We ran r2SCAN on orthorhombic intermetallic Ti12Al3Sn [Pmmm, orthorhombic] and found that its ω_p is 2.83 eV, its RMS Fermi velocity is 2.20 ×10⁵ m/s, its electrical resistivity times electron MFP is 15.4 ×10⁻¹⁶ Ω m², its lowest Drude plasma frequency is 2.64 eV, its maximum plasma frequency is 2.92 eV and its figure of merit ρλ along the optimal transport axis is 14.5 ×10⁻¹⁶ Ω m².